Simulation summary

Q: What does DFT-PBEsol give for the neutral point defect P_i in CsTaP2O8 (C2/m) (48-atom supercell)?
A: The total magnetic moment per cell is 1 μB and the largest local magnetic moment (spin contribution) is 0.194 μB.

Q: What does optPBE-vdW give for Se substituting for O in SbFeO2F2 (C2/c) (1 in 12)?
A: The total magnetic moment per cell is 0.001 μB and the largest local magnetic moment (spin contribution) is 3.970 μB.

Task: estimate the DD-r2SCANH result for the point defect Bi_Sn in HfSnPt2S8 (Cm) (1 out of 4).
Answer: total magnetic moment per cell 1 μB and largest local magnetic moment (spin contribution) 0.116 μB

Q: What does DFT-r2SCAN give for a neutral In vacancy (next to 4 As) in In5As4Sb (Cm) (30-atom cell) (remark: doubtful: the moment doesn't fit the electron count, so bands are partly filled on this k-mesh)?
A: The total magnetic moment per cell is 0.731 μB and the largest local magnetic moment (spin contribution) is 0.160 μB.

Q: What does DFT-r2SCAN give for As substituting for Te (site 1 of 2) in Mg3Zn3Se4Te2 (P3m1) (1 in 6) (remark: doubtful: the moment doesn't fit the electron count, so bands are partly filled on this k-mesh)?
A: The total magnetic moment per cell is 0.555 μB and the largest local magnetic moment (spin contribution) is 0.079 μB.

Task: estimate the TM result for the point defect Cl_O in CmO2 (Fm-3m) (1 out of 16).
Answer: total magnetic moment per cell 49 μB and largest local magnetic moment (spin contribution) 6.196 μB

Task: estimate the EV93 result for the point defect Mo_Sn in Sr2SnO4 (P42/ncm) (1 out of 4).
Answer: total magnetic moment per cell 2.006 μB

Task: estimate the DFT-r2SCAN result for the point defect Pb_Ga in Ga2Si2O7 (C2/m) (1 out of 8).
Answer: total magnetic moment per cell 1 μB and largest local magnetic moment (spin contribution) 0.209 μB